crystal	space group	functional	energy of formation [eV/atom]
orthorhombic BaTaO₂N	Pmc2₁	r2SCAN	-2.65